First-principles data

We ran DFT (LDA) on Cs3Ag3Sb2 in R-3m and found that its conduction-band effective mass is 0.34 m0.
We ran DFT (r2SCAN) on InGaAl2AsPSb2 in P1, no. 1 (remark: doubtful) and found that its conduction-band effective mass is 0.16 m0.
When RbMg$_4$Bi$_3$ in #123 is calculated with TASK, the conduction-band effective mass is 0.40 m0.
When Mg2HgZnTe4 in I-42m is calculated with PBEsol+U, the conduction-band effective mass is 0.10 m0.
We ran DFT (r2SCAN) on CsRbNaIrCl6 in No. 216 and found that its conduction-band effective mass is 0.70 m0.
We ran rVV10 on Sn4TiS4Se6 in P3m1 (remark: doubtful: the gap is so narrow that the bands may be inverted) and found that its conduction-band effective mass is 0.59 m0.
We ran MS-B86bl on NaAlS$_2$ in #166 and found that its conduction-band effective mass is 0.43 m0.
When CaMg$_5$Sb$_4$ in #164 is calculated with MS1, the conduction-band effective mass is 0.28 m0.
We ran DFT (PBEsol) on CaBiBO$_4$ in #12 and found that its conduction-band effective mass is 0.64 m0.
We ran hybrid DFT (HSE06) on MgLa2HfO6 in R-3 (remark: doubtful) and found that its conduction-band effective mass is 1.51 m0.
When Ba2SrTeS2 in Cm, no. 8 is calculated with DFT (PBEsol) (remark: doubtful: two programs disagree under PBEsol), the conduction-band effective mass is 0.39 m0.
When SrB$_2$HfO$_6$ in #167 is calculated with DFT (r2SCAN), the conduction-band effective mass is 0.91 m0.